Simulation summary

| Crystal | System | Method | Kinetic energy of the N along the normal (at 5.9 fs) [eV] | Kinetic energy of the N along the normal (at 13.69 fs) [eV] | Kinetic energy of the N along the normal (at 26.27 fs) [eV] | Kinetic energy of the N along the normal (at 42.99 fs) [eV] | Kinetic energy of the N along the normal (at 65.45 fs) [eV] |
|---|---|---|---|---|---|---|---|
| initially clean Ru(0001) with 1.3 N atoms added per nm² | recoil ejection of N from the surface, one trajectory with 6.583 eV imparted along the outward normal to the topmost atom, N, held to the surface by 3 N-Ru bonds, 0.76 nm² surface cell at 0 K | r2SCAN molecular dynamics | 4.86 | 2.05 | 0.81 | 0.44 | 0.29 |